Formula  Symmetry  Case  Method  Remark  log₁₀ K_eq for the pairing reaction X + Y ⇌ XY at 100 °C (dilute limit, concentrations normalized per host atom)  log₁₀ K_eq for the pairing reaction X + Y ⇌ XY at 400 °C (dilute limit, concentrations normalized per host atom)
hexagonal elemental ruthenium  P6_3/mmc  interstitial B paired with interstitial N, supercell size: 96 sites  RPBE on rescaled r²SCAN geometries  not checked against measurements; may not be converged with the cell's size; may not be converged with the k-mesh; only an order of magnitude, with no vibrational entropy  0.8  0.6